Vacancy-mediated Ni diffusion in cubic OsAl [#221] (substitutional on the Al site, paired with V_Al) was studied in r2SCAN meta-GGA (remark: in the lowest pair an atom of Os has filled the Al vacancy and left its own site empty), where its Bader charge of Ni (in the lowest state) equals 0.11 e, its magnetic moment of Ni (in the lowest state) equals 0 μB, its relaxation volume (in the lowest state) equals -4.1 Å³, its shortest Ni-Os distance (in the lowest state) equals 2.52 Å and its shortest Ni-Al distance (in the lowest state) equals 2.90 Å.
the aqueous SiF3-N(CH3)SiH3 + H3PO4 reaction (Si–N cleavage, SiCN cluster model) (3 additional explicit H₂O, etchant at 1 mol L⁻¹, associative reaction path) was studied in PBE0-D3(BJ)/SMD//B3LYP-D4 (remark: this method missed its lab check; no saddle was found, so a constrained structure stands in for it), where its Gibbs energy of the fourth transition state relative to the separated reactants (Si-N breaks and H transfer, 25 °C) equals 12.7 kJ/mol.
An In atom (bonded to 6 O at 2.07 to 2.38 Å) in In-Ga-Zn oxide (amorphous, 1:2:1 metal atomic ratio) (quenched sample no. 6, free of defects) was studied in r2SCAN meta-GGA (remark: such values missed their lab check, which had only other elements; a learned potential made the glass), where its quadrupole coupling C_Q of ¹¹⁵In equals -215 MHz and its field-gradient asymmetry η equals 0.29.
Within r2SCAN meta-GGA, Cu on the Si site in zircon-type ZrSiO4 (remark: this charge state isn't settled) is found to have a Bader charge of the Cu atom (defect charge +1) of 1.49 e.
Within r2SCAN+rVV10, interstitial H near the interface of amorphous Al2O3 on SnO(001) (4.9 Å into the amorphous Al2O3 from interface 2, bonded to 1 O at charge +1, bonded to 2 Al at charge -1, Fermi level at the VBM of SnO, against H2 molecules) (remark: one site in one model; not checked against measurements) is found to have a formation energy (charge +1) of 0.84 eV and a formation energy (charge 0) of 2.14 eV.
An O atom (bonded to 2 In and 1 Zn; 3.76 Å from the defect) at interstitial H (charge +1; as a hydroxyl; nearest metals Zn at 2.5 Å, Zn at 2.5 Å, Zn at 2.5 Å, Zn at 2.6 Å and Zn at 2.8 Å) in In-Ga-Zn oxide (amorphous, 5:1:6 metal atomic ratio) was studied in r2SCAN meta-GGA (remark: not checked against measurements; a learned potential made the glass; includes a lasting rearrangement of the glass; without the cell's charged background, about 0.2 eV higher per unit of positive charge; with the core hole its sign may differ), where its initial-state O 1s binding-energy shift (relative to its element's mean in the defect-free film) equals -0.52 eV and its initial-state O 1s binding-energy shift (relative to the same atom without the defect) equals 0.08 eV.
Within r2SCAN meta-GGA, the complex formed by Cl on the Te site and P on the Te site in cubic zinc telluride (charge 0, Cs symmetry, local vibrational mode: the 8th highest of 9, mostly of atoms other than the defect's P and Cl, in a phonon gap) is found to have a share of the mode's kinetic energy (on a Zn 2.33 Å from the defect's P, the higher in share of 2 such) of 0.14, a share of the mode's kinetic energy (on a Zn 2.56 Å from the defect's Cl) of 0.10, a share of the mode's kinetic energy (on a Zn 2.33 Å from the defect's P, the lower in share of 2 such) of 0.06, a share of the mode's kinetic energy (on a nearby Te, the highest in share of 3 such) of 0.06, a share of the mode's kinetic energy (on a Zn 2.34 Å from the defect's P) of 0.06 and a share of the mode's kinetic energy (on a Zn 2.62 Å from the defect's Cl) of 0.04.
a single Hf adatom at a densely packed step edge of Cu(100) was studied in r2SCAN+rVV10 (remark: the adatom is metastable, as it's lower once it enters or rearranges the surface), where its distance to the nearest Cu atom (at the step's foot) equals 2.54 Å, its Bader charge (at the step's foot) equals 1.25 e and its magnitude of its Hirshfeld spin moment (at the step's foot) equals 0.00 μB.
Within DD-RSH-CAM, S on the O site in sapphire (aluminium oxide) is found to have a distance from the S atom to its nearest neighbour, O (charge +6) of 1.44 Å, a displacement of the S atom from the lattice site (charge +6) of 1.41 Å, a distance from the S atom to its nearest neighbour, O (charge +5) of 1.50 Å and a displacement of the S atom from the lattice site (charge +5) of 1.40 Å.
phosphorus vacancy in the vicinity of the interface between a pseudomorphic In0.5Ga0.5P layer and GaAs(001) (d_int = 0.7 Å in In0.5Ga0.5P (interface #1), 1NN shell: 3 Ga, 1 In) was studied in HSE06 hybrid DFT (remark: one site in one model; not converged with the cell's size; this method missed its lab check), where its effective correlation energy U (charge 0) equals 0.05 eV and its effective correlation energy U (charge -1) equals 0.59 eV.
The complex formed by N on the O site and an interstitial H atom in wurtzite zinc(II) oxide (total magnetic moment 1 μB for q = +3 and 0 μB for q = +2) was studied in r2SCAN meta-GGA (remark: one charge is never the lowest (negative U); the pair isn't bound at some charges; one charge would lose its carrier to a band; such barriers missed their lab check, and real ones can be far lower), where its classical capture barrier from the configuration-coordinate curves (hole capture at charge +2) equals 0.57 eV.
Within HSE06-D3(BJ)//r2SCAN+rVV10, the reaction Mg-O-H* + InMe3 → Mg-O-InMe2* + CH4 (next cycle's ligand exchange; following O-H* + MgCp2 → O-Mg(C5H5)* + CpH and then O-Mg(C5H5)* + H2O → O-Mg(OH)* + CpH; the grafted Mg is bonded to two O and one OH of the surface) on OH-terminated α-cristobalite SiO2(101) with 4.9 OH nm⁻² as single silanols (slab area 1.63 nm² per cell) (remark: r2SCAN+rVV10 missed its lab check on barriers; the reference surface relaxed to a lower form; the starting fragment isn't quite the equation's) is found to have an activation barrier (from the adsorbed state) of 0.41 eV, a transition-state energy (relative to the separated reactants) of -0.76 eV and a reverse barrier (from the adsorbed products) of 1.53 eV.
The complex formed by Ta on the Hf site and Y on the Hf site in o-hafnium dioxide [#29] (+1 charge state, S = 1/2, symmetry close to C1) was studied in HSE06 hybrid DFT (remark: the electron may be partly the host's own), where its net spin on all the Hf atoms equals -0.04 electrons, its net spin on all the O atoms equals 1.04 electrons, its net spin on all the Ta atoms equals 0.00 electrons and its net spin on all the Y atoms equals 0.00 electrons.
Within r2SCAN with HSE06 band edges, an interstitial N atom in cubic Al8SbAs7 [#216] (ordered alloy) (remark: a lower state may be missing; a further charge may be stable) is found to have a highest stable charge of 1 e and a lowest stable charge of -3 e.
Within r2SCAN meta-GGA, a Ga atom (bonded to 5 O at 1.84 to 2.12 Å) in gallium zinc oxide (amorphous, 5 Ga per 1 Zn) (quenched sample no. 5, free of defects) (remark: such values missed their lab check; a learned potential made the glass) is found to have a quadrupole coupling C_Q of ⁷¹Ga of -23.5 MHz and a field-gradient asymmetry η of 0.81.
Within r2SCAN+rVV10, a surface Sn atom (bonded to 5 O, and to S of the adsorbate; 1.9 Å below the adsorbate-free surface's top heavy atom) beside the adsorbed product of the step OH* + H2S → SH* + H2O on hydroxylated rutile SnO2(110) (OH_t 4.7 nm⁻², OH_br 4.7 nm⁻²) (0.78 nm⁻² coverage) (remark: the product may have lower forms) is found to have a shortest bond length Sn-O of 2.08 Å, a longest bond length Sn-O of 2.10 Å and a bond length Sn-S (to the adsorbate) of 2.47 Å.